Crystal & Symmetry & System & Theory & Remark & Mean electron mass [electron masses] \\
\hline
bismuth niobate & Cmc2$_{1}$, no. 36 & - & DFT (PBEsol) & doubtful & 0.77 \\
cadmium tellurate & Pmn2$_{1}$, no. 31 & - & DFT-LDA & - & 0.24 \\
Rb$_{2}$CaMgSb$_{2}$ & Ima2, no. 46 & - & N12 & - & 0.15 \\
Pb$_{2}$MgSn$_{3}$S$_{6}$ & C2/m, no. 12 & - & hybrid DFT (HSE06) & doubtful & 0.18 \\
Y$_{4}$Hf$_{3}$Si$_{3}$O$_{18}$ & Cm, no. 8 & constrained to the Y$_{4}$Hf$_{3}$Ti$_{3}$O$_{18}$ lattice & r²SCAN+rVV10 & - & 1.16 \\
lead thiosilicate & Ama2, no. 40 & - & DFT (PBEsol) & - & 0.83 \\
ordered Cs$_{0.5}$Na$_{0.5}$MgSb$_{0.75}$As$_{0.25}$ & I4mm, no. 107 & - & HISS & - & 0.20 \\
Na$_{2}$Bi$_{2}$O$_{2}$SSe & P4mm, no. 99 & - & r²SCAN+D3(BJ) & - & 0.26 \\
Rb$_{2}$CsNbO$_{4}$ & Aem2, no. 39 & - & DFT-LDA & - & 0.54 \\
HfZrO4 & Pm & - & DFT-LDA & - & 1.17 \\
KAuSe & P4/nmm, no. 129 & - & hybrid DFT (HSE06) & - & 0.13 \\
C$_{12}$H$_{10}$CuN$_{12}$ & P-1, no. 2 & biaxial ε$_{∥}$ = -1.5%, (001) plane & HSE06+D3(BJ) & doubtful & 9.24 \\
C$_{18}$H$_{8}$B$_{2}$N$_{4}$O$_{4}$ & P-1, no. 2 & under 1 GPa & r²SCAN+D3(BJ) & doubtful: two programs disagree under rVV10 & 2.25 \\
C12H8AuN5O3 & C2 & - & r²SCAN+rVV10 & - & 5.31 \\
sulfur dioxide & Aea2, no. 41 & under 1.5 GPa & DFT-LDA & - & 1.49 \\
epsilon-indium sulfide & - & under +1.8% shear between [11-20] and [1-100] & hybrid DFT (HSE06) & - & 0.11 \\
3R-Lu$_{2}$CCl$_{2}$ & - & under 1 GPa & rev-vdW-DF2 & - & 0.45 \\
C$_{8}$H$_{8}$BrNSe$_{2}$ & P2$_{1}$, no. 4 & - & r²SCAN+D3(BJ) & - & 2.32 \\
C3H6N6O5 & P21/c & at 6 GPa & rVV10 & doubtful & 4.32 \\
sodium aluminate & P6$_{3}$/mmc, no. 194 & constrained to the AgAlO$_{2}$ lattice & MS-PBEl & - & 0.39 \\
Ca$_{5}$MgTe$_{5}$S & Cm, no. 8 & biaxial ε$_{∥}$ = +0.75%, (100) plane & DFT (r2SCAN) & doubtful & 0.39 \\
ordered WS$_{1.5}$Se$_{0.5}$ & Cm, no. 8 & - & r²SCAN+rVV10 & doubtful & 0.53 \\
C$_{8}$H$_{8}$N$_{2}$O$_{2}$ & C2/c, no. 15 & - & HSE06+D3(BJ) & - & 2.35 \\
Cs$_{3}$SO$_{4}$F & I4/mcm, no. 140 & - & hybrid DFT (HSE06) & - & 0.42 \\